{"formula": "CoPS", "sg": "Pca21", "xc": "PBEsol", "remark": "doubtful", "directional harmonic mean hole mass ⟨1/m_h*⟩⁻¹ [m₀]": 0.506}
{"formula": "KZnCoH6", "sg": "P312", "case": "at 5 GPa", "xc": "PBEsol", "directional harmonic mean hole mass ⟨1/m_h*⟩⁻¹ [m₀]": 1.445}
{"formula": "Rb2LaSbTe3S", "sg": "Pm", "xc": "r2SCAN+D3(BJ)+SOC", "directional harmonic mean hole mass ⟨1/m_h*⟩⁻¹ [m₀]": 0.703}
{"formula": "BeZnSe2", "sg": "Cm", "case": "-0.8% uniaxial strain along [010]", "xc": "PBEsol", "directional harmonic mean hole mass ⟨1/m_h*⟩⁻¹ [m₀]": 0.336, "strain energy E_s [meV per atom]": 0.432, "uniaxial tensile stress (negative in compression) [GPa]": -0.818}